## YAgSnTe3 in P21/m
GGA-PBEsol results
hole mass (harmonic mean over directions): 0.368 m_e
shear modulus (Hill average): 19.99 GPa
Young's modulus (Hill average): 52.08 GPa
Poisson's ratio (Hill average): 0.303
longitudinal speed of sound in a polycrystal: 3.259 km/s

## BaSrCrNbO6 in F-43m
r2SCAN-L results
remark: not the ground state; doubtful
hole mass (harmonic mean over directions): 2.804 m_e

## cesium tin lead bromide Cs4Sn3PbBr12 in I4/m
DFT-LDA results
hole mass (harmonic mean over directions): 0.113 m_e

## BaSeAs2O8 in C2/m
sX-LDA results
remark: doubtful
hole mass (harmonic mean over directions): 1.776 m_e

## scandium gallium aluminum nitride Sc2GaAlN4 in C2/m
EV93 results
hole mass (harmonic mean over directions): 0.611 m_e

## Mg2Zn3S4Te in R3m
r2SCAN+rVV10 results
hole mass (harmonic mean over directions): 0.424 m_e

## tin cadmium mercury sulfide SnCd2HgS4 in I-4
GGA-PBEsol results
hole mass (harmonic mean over directions): 0.854 m_e

## ZnCu2SiSSe3 in Cm
GGA-PBEsol results
hole mass (harmonic mean over directions): 0.267 m_e
shear modulus (Hill average): 31.82 GPa
Young's modulus (Hill average): 84.04 GPa
Poisson's ratio (Hill average): 0.321
longitudinal speed of sound in a polycrystal: 4.854 km/s

## Ti2ZrHfMg4O12 in R3
N12 results
hole mass (harmonic mean over directions): 2.396 m_e
energy of mixing from Mg2ZrTiO6 and Mg2HfTiO6 in the R3 structure: 0.567 meV/atom

## B2TeSeS2 in P-1
r2SCAN+D3(BJ) results
hole mass (harmonic mean over directions): 0.669 m_e

## CdNa2SiSe2S2 in C2
TASK results
hole mass (harmonic mean over directions): 1.019 m_e

## sodium lithium sulfide NaLi3S4 in C222
HSE results
hole mass (harmonic mean over directions): 0.789 m_e